DFT results

Compound & Symmetry & System & Functional & Remark & Result \\
\hline
monoclinic ordered ZnGeAs$_{0.5}$P$_{1.5}$ & C2 & germanium-on-zinc antisite defect, in the growth regime where the defect forms most readily & r2SCAN with HSE06 band edges & - & formation energy (E$_F$ = E$_g$/2) 1.56 eV \\
Ag3BiCd2O6 & C2/m & O vacancy, site 8j at 0.09 0.35 0.33, in equilibrium with the phases into which the crystal would decompose & r2SCAN with HSE06 band edges & further charges may be stable & energy of formation for net charge 0 with the electron chemical potential at the VBM 1.04 eV \\
Pd$_{0.254}$Pt$_{0.746}$ & Fm$\bar{3}$m & random alloy & r²SCAN & - & average Pd–Pd nearest-neighbor distance 2.77 Å; avg. NN spacing (Pd–Pt) 2.78 Å; average Pt–Pt nearest-neighbor distance 2.78 Å \\
double perovskite Sr$_2$YTaO$_6$ & - & lanthanum at the strontium position, in the growth regime where the defect forms most readily & r2SCAN with HSE06 band edges & further charges may be stable & energy of formation for net charge +1 with the electron chemical potential at the VBM -4.22 eV; energy of formation for net charge 0 with the electron chemical potential at the VBM 0.71 eV \\